Calculated properties

## Li3PS2O2 (space group Fmm2)
HSE06 results
mean electron mass: 0.62 m_e